Computed values

Compound	System	Functional	Remark	Fermi level below the valence band edge [eV]	Fermi level below the conduction band edge [eV]
GaAlAs2 (P-4m2) doped with silicon to 3.4×10²⁰ cm⁻³ (1.56% of the arsenic sites)	ordered alloy, periodic array of neutral dopants, at the undoped r2SCAN lattice, no spin-orbit coupling	TASK on r2SCAN geometries	not checked against measurements	0.120	2.048
SiGe (F-43m) with Zn on 1.56% of the Ge sites (3.7×10²⁰ cm⁻³)	ordered alloy, periodic array of neutral dopants, at the undoped r2SCAN lattice, no spin-orbit coupling	TASK on r2SCAN geometries	not checked against measurements	0.266	1.226